DFT results

According to r2SCAN+rVV10, a surface Ru atom (bonded to 9 Ru, and to Br and Ti of the adsorbate; 1.2 Å below the adsorbate-free surface's top heavy atom) beside intact adsorbed TiBr4 on O-precovered Ru(0001) (0.25 ML, hcp sites, 2×2) (coverage = 0.99/nm2) (remark: partly dissociated, with a bond stretched by over 18%; at best metastable, as a reacted form is lower; a bond of the surface opens) has a min. Ru-Ru bond distance of 2.58 Å, a longest Ru–Ru bond length of 2.81 Å, a Ru(surface)-Br(adsorbate) bond distance of 2.60 Å and a Ru(surface)-Ti(adsorbate) bond distance of 3.04 Å.